First-principles data

an O vacancy with added S near the interface of Si4O5N2 on Si(001), 0.3 Å into the amorphous Si4O5N2 from interface 1 by HISS (remark: one site in one model; not checked against measurements) => binding energy (positive if bound) relative to a free S atom (charge 0 before and after) 3.95 eV, binding energy (positive if bound) relative to a free S atom (Fermi level at the VBM of Si) 3.95 eV, binding energy (positive if bound) relative to a free S atom (Fermi level at mid-gap of Si) 3.95 eV, binding energy (positive if bound) relative to a free S atom (Fermi level at the CBM of Si) 3.95 eV